Simulation summary

Crystal & Case & Functional & Remark & Result \\
\hline
amorphous oxide of Ga and Zn in the atomic ratio 2:1 & O atom (bonded to 2 Ga and 1 Zn; 3.85 Å from the defect) (the lower in shift of 2 such) at interstitial H (charge +1; as a hydroxyl; nearest metals Zn at 2.4 Å, Zn at 2.5 Å, Ga at 2.6 Å, Zn at 2.7 Å and Ga at 3.0 Å) & r2SCAN & not checked against measurements; a learned potential made the glass; includes a lasting rearrangement of the glass; without the cell's charged background, about 0.2 eV higher per unit of positive charge; with the core hole its sign may differ & O 1s binding energy shift in the initial-state approximation, relative to the O mean in the pristine film -0.10 eV; initial-state oxygen 1s core-electron binding energy minus that of the same atom without the defect 0.28 eV \\
reaction CH3OH* → CH3* + OH* on Rh(211) precovered with 1.7 hfac per nm² & 1.78 nm² cell, hfac: hexafluoroacetylacetonate & RPBE//rev-vdW-DF2 & not checked against measurements; the layer has a lower arrangement that the search missed; the search may have missed a lower arrangement of the layer & reaction energy for separately adsorbed reactants and products -0.56 eV \\
GaAlAs2 (P-4m2) with S on 3.12% of the As sites (6.8×10²⁰ cm⁻³) & ordered alloy, periodic array of neutral dopants, at the undoped r2SCAN lattice, no spin-orbit coupling & r2SCAN & not checked against measurements & calculated E$_g$ (undoped host) 1.448 eV \\
amorphous In-Ga-Zn-O (In:Ga:Zn = 3:1:1) & O atom (bonded to 1 In, 1 Ga and 1 Zn at 1.83 to 2.08 Å), melt-quench model no. 8, without defects & LAK on r2SCAN geometries & such values missed their lab check; a learned potential made the glass & electric quadrupole coupling constant C_Q of the O-17 nucleus 4.45 MHz \\